HSEsol gives Ti16GaAuZn14O48 (space group R3) a formation energy from the elements of -2.5 eV atom⁻¹.